DFT (LDA) gives CuFeI₄ (Cm) ((001)-plane biaxial strain: -4.5%, cell clamped out of plane) (remark: doubtful) a ΔE vs. the undeformed cell of 33.08 meV per atom and an average in-plane stress (σ_xx + σ_yy)/2 (tensile > 0) of -4.898 GPa. PET-MAD-S 1.6+D3(BJ) (machine-learned potential) gives 2H-SiC (P63mc) (-1% uniaxial strain along [1-100]) a ΔE vs. the undeformed cell of 1.366 meV per atom and an applied uniaxial stress (σ > 0 for tension) of -4.350 GPa. PET-OMAD-S (machine-learned potential) predicts that Ga₂Nb₃Ta₃ (Pmm2) (uniaxial [100] strain of -3%, laterally clamped) has a ΔE vs. the undeformed cell of 15.60 meV per atom and an applied uniaxial stress (σ > 0 for tension) of -10.36 GPa. DFT-PBE predicts that BaHf₂O₆Sr (P4/mmm) ((001)-plane biaxial strain: +1.6%, cell clamped out of plane) has a ΔE vs. the undeformed cell of 8.631 meV per atom and an average in-plane stress (σ_xx + σ_yy)/2 (tensile > 0) of 5.873 GPa. DFT-PBEsol predicts that Hf₃O₈Zr (I-42m) (-1.5% isotropic strain within the (100) plane) has a ΔE vs. the undeformed cell of 7.037 meV per atom and an average in-plane stress (σ_xx + σ_yy)/2 (tensile > 0) of -7.205 GPa. DFT-PBE predicts that BST50 (BaSrTi₂O₆) (Amm2) (+0.75% strain applied along the [001] axis) has a ΔE vs. the undeformed cell of 0.020 meV per atom and an applied uniaxial stress (σ > 0 for tension) of 0.282 GPa. DFT-PBEsol predicts that ZnSiN2 (P3m1) (+2.25% biaxial strain in the (0001) plane, other dimensions held) has a ΔE vs. the undeformed cell of 13.62 meV per atom and an average in-plane stress (σ_xx + σ_yy)/2 (tensile > 0) of 9.000 GPa. DFT-PBE predicts that Bi8Se3S (P3m1) (+0.8% uniaxial strain along [0001]) (remark: doubtful) has a ΔE vs. the undeformed cell of 0.300 meV per atom. DFT-PBEsol gives andalusite (Al₂O₅Si) (+4.5% strain applied along the [001] axis) a ΔE vs. the undeformed cell of 17.14 meV per atom and an applied uniaxial stress (σ > 0 for tension) of 11.32 GPa. MACE-MPA-0 (machine-learned potential) gives Cs₄InP₄V (I222) ([010], [100] shear strain component = +6.75%) a ΔE vs. the undeformed cell of 6.942 meV per atom and a shear stress component of 0.934 GPa. PBE+D3(BJ) gives Mo₂S₆W (Cm) (uniaxial [010] strain of +1.5%, laterally clamped) a ΔE vs. the undeformed cell of 2.621 meV per atom and an applied uniaxial stress (σ > 0 for tension) of 3.408 GPa. GFN1-xTB (tight binding) gives Ge₃Sn (P3m1) (-0.8% isotropic strain within the (0001) plane) a ΔE vs. the undeformed cell of 1.198 meV per atom and an average in-plane stress (σ_xx + σ_yy)/2 (tensile > 0) of -0.917 GPa. PET-OMAD-S (machine-learned potential) predicts that Cd₂Se₃Sn (I4/mmm) ((100)-plane biaxial strain: +2.4%, cell clamped out of plane) has a ΔE vs. the undeformed cell of 11.39 meV per atom and an average in-plane stress (σ_xx + σ_yy)/2 (tensile > 0) of 2.998 GPa. DFT-PBEsol gives GaLuO₃ (P6₃/mmc) ((0001)-plane biaxial strain: +1%, cell clamped out of plane) a ΔE vs. the undeformed cell of 2.644 meV per atom and an average in-plane stress (σ_xx + σ_yy)/2 (tensile > 0) of 3.926 GPa. MACE-MPA-0 (machine-learned potential) gives Ag₁₁NiSbSn₃ (Pm) (-3% isotropic strain within the (100) plane) a ΔE vs. the undeformed cell of 7.954 meV per atom and an average in-plane stress (σ_xx + σ_yy)/2 (tensile > 0) of -2.308 GPa. rigid-ion Morse (force field) gives Al₃O₆Sc (Cm) (+1.2% isotropic strain within the (100) plane) a ΔE vs. the undeformed cell of 2.599 meV per atom and an average in-plane stress (σ_xx + σ_yy)/2 (tensile > 0) of 3.435 GPa. PET-MAD-S 1.6 (machine-learned potential) gives GeO₄Si (P-42₁m) (+1% strain applied along the [001] axis) a ΔE vs. the undeformed cell of 1.359 meV per atom and an applied uniaxial stress (σ > 0 for tension) of 5.052 GPa. rigid-ion Morse (force field) predicts that lithium aluminum oxide (LiAlO₂) (P4₁2₁2) ((001)-plane biaxial strain: +1%, cell clamped out of plane) has a ΔE vs. the undeformed cell of 1.454 meV per atom and an average in-plane stress (σ_xx + σ_yy)/2 (tensile > 0) of 2.278 GPa. PET-OMAD-S (machine-learned potential) predicts that Al₂N₄ScY (Pmm2) (-1.5% isotropic strain within the (100) plane) has a ΔE vs. the undeformed cell of 7.712 meV per atom and an average in-plane stress (σ_xx + σ_yy)/2 (tensile > 0) of -7.857 GPa. PET-OMat-S (machine-learned potential) predicts that Cd2Hg2S3Se (P3m1) (+2% biaxial strain in the (10-10) plane) has a ΔE vs. the undeformed cell of 4.817 meV per atom and an average in-plane stress (σ_xx + σ_yy)/2 (tensile > 0) of 1.394 GPa. MACE-MPA-0 (machine-learned potential) gives a two-dimensional (2D) nanosheet of CaH₂O₂ (under an in-plane biaxial strain of +3%) a ΔE vs. the undeformed cell of 7.099 meV per atom and an average in-plane stress σ_2D (+ tensile, − compressive) of 1.595 N/m. MACE-MPA-0 (machine-learned potential) predicts that Mg2CdZn5O8 (Cm) (+1% biaxial strain in the (001) plane, other dimensions held) has a ΔE vs. the undeformed cell of 1.986 meV per atom and an average in-plane stress (σ_xx + σ_yy)/2 (tensile > 0) of 2.413 GPa. PET-MAD-S 1.6 (machine-learned potential) gives Li2CuN (P3m1) (+3% uniaxial strain along [11-20]) a ΔE vs. the undeformed cell of 2.798 meV per atom and an applied uniaxial stress (σ > 0 for tension) of 2.759 GPa. PET-OMat-S (machine-learned potential) gives O₄TiV (Pnc2) (-1% strain applied along the [001] axis) a ΔE vs. the undeformed cell of 0.640 meV per atom and an applied uniaxial stress (σ > 0 for tension) of -2.022 GPa.